Calculated properties

formula	symmetry	system	method	remark	result
the reaction CH3OH* → CH2OH* + H* on W(110)	-	-	rev-vdW-DF2	this method missed its lab check	forward activation barrier from the adsorbed reactant 0.72 eV; transition-state energy referenced to the vapour-phase reactant -0.18 eV
bare C54-phase TiSi2(001)	-	tricarbonyl(trimethylenemethane)ruthenium adsorbed on a full inhibitor layer of acetic acid (bound by AcOH → C2H3O2* + H*; 3.2 per nm²), 1.57 nm² cell, gas at 10 Pa	transition-state theory on rev-vdW-DF2//r2SCAN+rVV10	not checked against measurements; the slab has a lower form; with estimated vibrations	log10 of the equilibrium fractional coverage by the intact molecule at 250 °C, ignoring reactions -10.4
0.25 ML O(fcc)/Ir(111)-(2×2)	-	C atom (bonded to 3 H and C; one of 2 alike) of intact adsorbed iPrOH, coverage 0.98 per nm²	r2SCAN on r2SCAN+rVV10 geometries	-	Bader atomic charge q(C) in the electronic ground state 0.05 e; range of initial-state C 1s core-level shifts among like atoms (max − min) 0.14 eV
gas-phase reaction InMe2(NiPr2) → InMe2 + NiPr2	-	-	a collision-limit estimate on CCSD(T)//PBE0-D3(BJ)	not checked against measurements	upper-limit estimate of log10(k_∞ / s⁻¹) at T = 200 °C -9.5; upper-limit estimate of log10(k_∞ / s⁻¹) at T = 300 °C -4.4; upper-limit estimate of log10(k_∞ / s⁻¹) at T = 400 °C -0.7
clean Mo(110)	-	ordered monolayer of the thiol C12H26S (R-SH → RS* + ½ H2, R = dodecyl), 4.09 molecules per nm², 2 per cell	rev-vdW-DF2	not checked against measurements	monolayer formation energy per molecule from the uncoated substrate and the vapor (negative values favorable) -3.43 eV; monolayer formation energy per unit area from the uncoated surface and the gas (negative if favourable) -14.0 eV/nm²; work function of the unfunctionalized surface 4.83 eV
pristine am-InGaZnO4 surface	-	O atom (in CHO2; bonded to C, and to Zn of the surface) of reacted HCOOH (split into CHO2 (on In and Zn) and H (on O)), coverage 0.86 per nm²	PBEsol ΔSCF on r2SCAN+rVV10 geometries	not checked against measurements; one small patch, and a learned potential made the glass; other products may be lower	O 1s core-level shift (CLS) from the line of O bound to C in gas-phase HCOOH -0.75 eV
complex of Rh(CH3)Cl2 with Al(CH3)2Cl formed when RhCl3 and Al(CH3)3 exchange ligands in the gas phase	-	singlet	ωB97X-D3(BJ)	a ground state's spin is unsure	entropy relative to the separated reactants at 298 K and 1 bar -192.9 J/(mol K)
silver at the symmetric [1-10] tilt boundary Σ3 (112) of fcc copper	-	substituting for Cu, 3.19 solute atoms per nm²	r2SCAN meta-GGA	-	minimum Ag-Cu distance 2.52 Å; Bader partial charge on the Ag solute -0.09 e; expansion normal to the boundary relative to the clean boundary 0.19 Å
rock-salt TaC	Fm-3m	Cd on Ta's site	RPBE	not checked against measurements	relaxation volume 4.8 Å³; slope of the defect formation energy versus biaxial strain in the (001) plane (tensile positive) -152 meV/%; strain coefficient of the formation energy for uniaxial stress along [100], tension positive -65 meV/%
amorphous HfO2 surface at a coverage of 6.7 OH per nm²	-	Cl atom (bonded to Hf of the surface; accepting an H bond from O) of reacted SOCl2 (split into ClO2S (with O from the slab, on Hf) and Cl (on Hf)), coverage 0.84 per nm²	HSE06 ΔSCF on r2SCAN+rVV10 geometries	its lab check passed, but had no case like this; one small patch, and a learned potential made the glass; other products may be lower	Cl 2p3/2 core ionization energy (relative to the vacuum level of the surface with no adsorbate, calibrated using one experimental peak) 201.95 eV
a-Al2O3 with a surface OH coverage of 7.2 per nm²	-	reaction O-[C4H12NSi]* + AlMe2(OiPr) → O-AlMe(OiPr)* + [C4H12NSi]Me (AlMe2(OiPr) = isopropoxodimethylaluminium) at a full inhibitor layer of bis(dimethylamino)dimethylsilane (bound by SiMe2(NMe2)2 + H* → SiC4H12N* + C2H7N; 1.8 per nm²), 1.11 nm² cell	rev-vdW-DF2//r2SCAN+rVV10	not checked against measurements; one patch of a glass that a learned potential made; the slab has a lower form	TS energy relative to separated reactants 0.92 eV; activation barrier relative to the adsorbed state 2.60 eV; reaction energy to the adsorbed products, relative to the separated reactants -1.01 eV; ΔE, separated reactants → separated products 0.16 eV
monolayer MoS2, with one top S in 16 missing	-	etch step NF3(g) → F (on 2 Mo) + NF2 (near the surface, with no covalent bond to it) (NF3 breaking its N-F bond), 1.40 nm² cell	RPBE//r2SCAN+rVV10	not checked against measurements; the path was followed in a higher electronic state	E_rxn (product minus isolated reactants) -1.01 eV